| crystal | symmetry | case | method | remark | result |
|---|---|---|---|---|---|
| FeLiI4 | I-4 | - | DFT-HSE06 | not the ground state; without LO-TO splitting | highest Γ-point phonon frequency 266 1/cm |
| SnAg2Ni2Sb | P4mm | - | DFT (LDA) | - | formation energy from the elements 0.06 eV per atom |
| Ni2AgZn | Fm-3m | at 16 GPa | DFT-PBEsol | - | average DOS within approximately ±0.2 eV of the Fermi level 0.324 states/eV per atom |
| IrLa6O12 | R-3 | - | DFT-PBEsol | - | frequency of the lowest Γ-point optical mode (negative values denote imaginary frequencies) 84.45 1/cm |
| In2Ga3As2Sb3 | Imm2 | - | AK13 | - | average electron effective mass 0.03 m₀ |
| BaSr2NiSi2O8 | P-3m1 | - | rigid-ion Morse (force field) | - | elastic stiffness coefficient c44 40.83 GPa; Poisson's ratio (Hill) 0.273; polycrystalline longitudinal sound velocity 5.697 km s⁻¹; polycrystalline shear wave velocity 3.184 km s⁻¹; Debye temperature derived from elastic moduli 443.3 K |
| half-Heusler CoTiSb | F-43m | uniaxial strain ∥ [110]: -2% | rSCAN | - | strain energy 4.496 meV/atom; uniaxial stress (+ tensile, − compressive) -4.203 GPa |
| HfYB4 | P6/mmm | 1/1 superlattice | RPA@r²SCAN | - | formation energy from the elements -0.85 eV per atom |